Computed values

BaAlSiN3 in P21 | PBEsol | ΔE<sub>f</sub>: -1.31 eV/atom
Sr<sub>2</sub>SbI in R-3m | revTPSS | ΔE<sub>f</sub>: -1.45 eV/atom
Li<sub>2</sub>CdSnTe<sub>4</sub> in I-42m | SOGGA11 | ΔE<sub>f</sub>: -0.60 eV/atom
D022 VNi<sub>3</sub> | BLYP | ΔE<sub>f</sub>: -0.24 eV/atom
K<sub>2</sub>LuGaO<sub>4</sub> in P2/m | r2SCAN | ΔE<sub>f</sub>: -2.39 eV/atom
Al<sub>4</sub>TeSe<sub>3</sub>At<sub>4</sub> in P1 | r2SCAN+D3(BJ) | ΔE<sub>f</sub>: -0.83 eV/atom
Al3GaGeSb2Te in Cm | r2SCAN+D3(BJ) | ΔE<sub>f</sub>: -0.23 eV/atom
LaLuPt<sub>2</sub> in Amm2 | r2SCAN | ΔE<sub>f</sub>: -1.29 eV/atom
TaNbCSe<sub>2</sub> in P3m1 | r2SCAN+rVV10 | ΔE<sub>f</sub>: -0.91 eV/atom
HfPtNiCu in F-43m | PET-OMat-S (machine-learned potential) | ΔE<sub>f</sub>: -0.55 eV/atom
Pt<sub>7</sub>Pd in Fm-3m | BLYP (remark: doubtful: it includes the strain energy of another functional's geometry) | ΔE<sub>f</sub>: 0.06 eV/atom
Sn2TiSe6 in C2/m | rVV10 | ΔE<sub>f</sub>: -0.51 eV/atom